Computed values

Formula, Space group, Theory, Remark, Magnetic moment [Bohr magnetons per atom]
ScO2H2Br, "Pcca, No. 54", r2SCAN+rVV10, -, 0.00
WSF4, "Pca21, No. 29", r2SCAN+U+rVV10, -, 0.00
HgAu2Pt4Ho, "I4/mmm, No. 139", vdW-DF3-opt2, 4f moments left out, 0.00
VCoAs, Pnma, r²SCAN, -, 0.00
Na2B3F11, "P1, No. 1", r²SCAN, -, 0.00
C6H3N2Cl, "P1, No. 1", r2SCAN+D4, -, 0.00
FeMoP, "Pnma, No. 62", r²SCAN, -, 0.00
MnKCl3, "I4/mcm, No. 140", r2SCAN+U+rVV10, -, 0.00
AlO3H3, "P1, No. 1", r2SCAN+D4, -, 0.00
NOCl2, "P-1, No. 2", r2SCAN+D3, -, 0.00
Ni3Li2Te2O12, "R-3, No. 148", r²SCAN, -, 0.00
Sn2Co6Mn3As, "I4/mmm, No. 139", r²SCAN, -, 1.34
RbNaLu2Se4, R-3m, r2SCAN+rVV10, -, 0.00
LiGe4P3, "Amm2, No. 38", GGA-PBE, -, 0.00
HfCu3Cs2F12, "R-3m, No. 166", r²SCAN, the magnetic order is undecided, 0.06
K2GeAs2, "Ibam, No. 72", r²SCAN, -, 0.00